DFT results

α-MnSO₄ ((100) biaxial strain, ε = +1.5%) was studied in PBE, where its mh* (harmonic average over directions) equals 1.269 m_0, its highest spin moment of any atom equals 4.548 μB, its energy relative to the unstrained structure equals 1.028 meV atom⁻¹ and its mean biaxial stress (tension positive) equals 1.288 GPa. Experimentally, unstrained MnSO4 (orthorhombic, Cmcm) has an ordered moment of 4.8 μB (for Mn, 4.2 K). Within PBE, GeSi5N8 [Pm] (+2% uniaxial strain along [100]) is found to have a mh* (harmonic average over directions) of 1.136 m_0, an energy relative to the unstrained structure of 3.706 meV atom⁻¹ and a uniaxial tensile stress (negative in compression) of 5.626 GPa. Ga5AlN6 [R3] (-2.4% biaxial strain in the (0001) plane) was studied in LDA, where its mh* (harmonic average over directions) equals 0.533 m_0. Sc4N3F3 [C2] (+1% uniaxial strain along [100]) was studied in PBE, where its mh* (harmonic average over directions) equals 2.286 m_0. magnesium lead oxide (MgPbO₂) [P4/nmm, #129] was studied in r2SCAN+rVV10, where its mh* (harmonic average over directions) equals 1.016 m_0. Within r2SCAN, KGeI₃ [R3m, #160] is found to have a mh* (harmonic average over directions) of 0.191 m_0. GaAl₃P₂As₂ [P3m1, #156] was studied in r2SCAN+D3(BJ), where its mh* (harmonic average over directions) equals 0.284 m_0. K₂TeBr₆ [Fm-3m, #225] (P = 2 GPa) was studied in LDA, where its mh* (harmonic average over directions) equals 0.987 m_0. Within LDA, strontium zirconium titanium oxide (Sr₂ZrTiO₆) [P4/mmm, #123] (P = 5 GPa) (remark: doubtful) is found to have a mh* (harmonic average over directions) of 1.195 m_0. Within PBE, lithium niobium bismuth oxide (Li₂NbBiO₆) [R3, #146] (remark: doubtful) is found to have a mh* (harmonic average over directions) of 2.116 m_0. TiSiO4 [F-43m] was studied in PBE (remark: doubtful), where its mh* (harmonic average over directions) equals 1.676 m_0. MgCd2Zn3O6 [P3m1] (+2% biaxial strain in the (0001) plane, other dimensions held) was studied in LDA (remark: doubtful: the gap is so narrow that the bands may be inverted), where its mh* (harmonic average over directions) equals 0.416 m_0. An atomically thin sheet of indium sulfide (InS) was studied in SCAN, where its mh* (harmonic average over directions) equals 0.533 m_0. scandium indium nitride (ScInN₂) [P4/mmm, #123] was studied in r2SCAN (remark: doubtful), where its mh* (harmonic average over directions) equals 0.530 m_0. Within RPBE, thallium sodium silver selenide (Tl₂Na₃Ag₃Se₄) [Cm, #8] (with the lattice vectors of K₂Na₃Ag₃Se₄) (remark: doubtful) is found to have a mh* (harmonic average over directions) of 1.009 m_0. SnGeSi₂O₈ [Cmm2, #35] ((001) biaxial strain, ε = -3%) was studied in optB86b-vdW, where its mh* (harmonic average over directions) equals 1.312 m_0. Within revPBE, ilmenite-type LiTaO₃ is found to have a mh* (harmonic average over directions) of 1.937 m_0. gallium aluminum nitride (GaAlN₂) [P3m1, #156] ((0001) biaxial strain, ε = -1%) was studied in GLLB-SC, where its mh* (harmonic average over directions) equals 0.752 m_0. Within PBE, RbNaO8I2 [R-3m] (remark: doubtful) is found to have a mh* (harmonic average over directions) of 4.063 m_0. Within r2SCAN+rVV10, sodium vanadium nitride (Na₃V₆N₁₁) [P4bm, #100] (P = 2.5 GPa) is found to have a mh* (harmonic average over directions) of 1.539 m_0. Within r2SCAN, tin lead iodide (SnPbI₄) [P2/m, #10] is found to have a mh* (harmonic average over directions) of 0.812 m_0. Within PBE+D3, aluminum gallium oxide (AlGa₃O₆) [R3, #146] ((10-10) biaxial strain, ε = -0.8%) (remark: doubtful) is found to have a mh* (harmonic average over directions) of 1.520 m_0. Within PBE, ZnV2O6 [C2] (remark: doubtful: this method may have relaxed the cell to another structure than the given one) is found to have a mh* (harmonic average over directions) of 2.295 m_0. Within PBE, HfZrSi₂O₈ [I-4m2, #119] ((110) biaxial strain, ε = +1%) is found to have a mh* (harmonic average over directions) of 2.342 m_0, an energy relative to the unstrained structure of 2.036 meV atom⁻¹ and a mean biaxial stress (tension positive) of 3.129 GPa. Within GLLB-SC, magnesium cadmium zinc telluride (MgCd₂ZnTe₄) [Cm, #8] ([100], [010] shear strain component = +1.5%) is found to have a mh* (harmonic average over directions) of 0.287 m_0. Within GLLB-SC, indium aluminum nitride (InAl₂N₃) [Cmc2₁, #36] ((001) biaxial strain, ε = +2%) is found to have a mh* (harmonic average over directions) of 0.688 m_0. Within PBE, indium gallium aluminum sulfide (In₂GaAlS₆) [P-6m2, #187] is found to have a mh* (harmonic average over directions) of 1.006 m_0. Within LDA, cubic SrTiO₃ ([001] axis strained uniaxially by -1%) (remark: doubtful) is found to have a mh* (harmonic average over directions) of 1.150 m_0. Within PBE, hafnium zirconium oxide (Hf₃ZrO₈) [P-4m2, #115] (remark: doubtful) is found to have a mh* (harmonic average over directions) of 1.284 m_0. Within r2SCAN+D3(BJ), indium gallium aluminum arsenide (InGa₂Al₂As₅) [I-4m2, #119] ((001) biaxial strain, ε = +1%) is found to have a mh* (harmonic average over directions) of 0.169 m_0. Within PW91, BeCd₃S₂Se₂ [P3m1, #156] ((11-20) biaxial strain, ε = +1%) is found to have a mh* (harmonic average over directions) of 0.354 m_0. Al₂SeS [P-6m2, #187] (with the lattice vectors of Ga₂SeS) was studied in LDA, where its mh* (harmonic average over directions) equals 0.425 m_0.